Simulation summary

trigonal trisilicon tetranitride [P31c, No. 159] (α-Si3N4-type structure, pulled along [0001], all other stress components zero) was studied in PBEsol (remark: the same calculation in r2SCAN missed its lab check), where its ideal tensile strength (first peak of the true stress) equals 57.0 GPa.